We ran PBEsol+DMFT on Ni2Fe2Pd3 (space group Cm) and found that its largest lasting moment of a d shell in the paramagnet is 2.695 μB and its largest instantaneous moment of a d shell is 2.871 μB.

We ran PBEsol+DMFT on neutral antisite P on the Ni sublattice (P_Ni) in SrCoNiP₂ (space group No. 119) (25-atom supercell) and found that its largest lasting moment of a d shell in the paramagnet is 0.266 μB and its largest instantaneous moment of a d shell is 1.397 μB.

When Fe replacing W (Fe_W) (6-fold site) in NbWS₃Te (space group No. 25) (x_Fe = 25%) is calculated with PBEsol+DMFT, the largest lasting moment of a d shell in the paramagnet is 0.293 μB and the largest instantaneous moment of a d shell is 1.788 μB.

We ran PBEsol+DMFT on As replacing O (As_O) (site 5 of 5) in Ba₂NiTe₄O₁₀Cl₂ (space group No. 2) (substituted fraction x = 1/20) and found that its largest lasting moment of a d shell in the paramagnet is 1.874 μB and its largest instantaneous moment of a d shell is 1.910 μB.

When a (101)-oriented film of Mg₃RhAg₂ (approximately 9 Å thick, indexed in the ordered unit cell, with Cd on the outermost Ag sites) is calculated with PBEsol+DMFT, the largest lasting moment of a d shell in the paramagnet is 0.029 μB, the largest instantaneous moment of a d shell is 0.916 μB and the mass enhancement of the quasiparticles is 1.018.

We ran PBEsol+DMFT on a (100)-oriented film of Hf₂IrCo₂ (approximately 10 Å thick, indexed in the ordered unit cell, with Ru on the outermost Co sites) and found that its largest lasting moment of a d shell in the paramagnet is 0.213 μB, its largest instantaneous moment of a d shell is 1.514 μB and its mass enhancement of the quasiparticles is 1.227.

When a Co₅Pt₂(001) slab (space group No. 12) (thickness t = 11.4 Å) is calculated with PBEsol+DMFT, the largest lasting moment of a d shell in the paramagnet is 1.510 μB, the largest instantaneous moment of a d shell is 1.880 μB and the mass enhancement of the quasiparticles is 2.894.

We ran PBEsol+DMFT on Cu replacing Ti (Cu_Ti) in geikielite (magnesium titanate) (space group No. 148) (x_Cu = 7.14%) and found that its largest lasting moment of a d shell in the paramagnet is 0.514 μB and its largest instantaneous moment of a d shell is 0.993 μB.

When VRu2Ga (space group P42/mmc) is calculated with PBEsol+DMFT, the largest lasting moment of a d shell in the paramagnet is 0.149 μB, the largest instantaneous moment of a d shell is 1.771 μB and the mass enhancement of the quasiparticles is 1.201.

When Ru₂Co₇Cu₇ (space group No. 156) is calculated with PBEsol+DMFT, the largest lasting moment of a d shell in the paramagnet is 1.078 μB and the largest instantaneous moment of a d shell is 1.693 μB.

When V₂MnSi₆ (space group No. 21) is calculated with PBEsol+DMFT, the largest lasting moment of a d shell in the paramagnet is 0.438 μB, the largest instantaneous moment of a d shell is 1.898 μB and the mass enhancement of the quasiparticles is 1.358.

When Rb₂MnCl₆ (space group No. 225) is calculated with PBEsol+DMFT, the largest lasting moment of a d shell in the paramagnet is 3.244 μB and the largest instantaneous moment of a d shell is 3.455 μB.

When a neutral Zr monovacancy (V_Zr) in Zr₂RuGa₃ (space group No. 194) (36-atom supercell) is calculated with PBEsol+DMFT, the largest lasting moment of a d shell in the paramagnet is 0.098 μB and the largest instantaneous moment of a d shell is 1.501 μB.

When neutral antisite Ga on the Mo sublattice (Ga_Mo) in MoGaO₄ (space group No. 109) (36-atom supercell) is calculated with PBEsol+DMFT, the largest lasting moment of a d shell in the paramagnet is 0.881 μB and the largest instantaneous moment of a d shell is 1.668 μB.

When Ba₂CoMoO₆ (space group No. 225) is calculated with PBEsol+DMFT, the largest lasting moment of a d shell in the paramagnet is 2.839 μB and the largest instantaneous moment of a d shell is 2.877 μB.

We ran PBEsol+DMFT on Fe replacing Au (Fe_Au) in AuAl (space group No. 62) (x_Fe = 12.5%) and found that its largest lasting moment of a d shell in the paramagnet is 1.377 μB and its largest instantaneous moment of a d shell is 1.986 μB.